## orthorhombic NiPdZn₁₀ (Imm2)
DFT-HSE06 results
average volume per atom: 14.0 Å³ per atom

## Au4Cu4Ge (I4/mmm), Cd substituting for Au, 1 in 12
PET-OMAD-S (machine-learned potential) results
substitutional energy: 0.04 eV

## monoclinic NiV₂S₄ (C2/m), (001) facet, 5.2 Å thick film
DFT-PBEsol results
avg. NN distance r_NN: 2.148 angstrom
film thickness measured between the outermost atomic centers: 4.620 angstrom
minimum atomic pair distance r_min: 2.084 angstrom

## RhNbO4 (P2/c), (010) surface, 5.7 Å film
r2SCAN+D3(BJ) results
valence band maximum below the vacuum level: 7.00 eV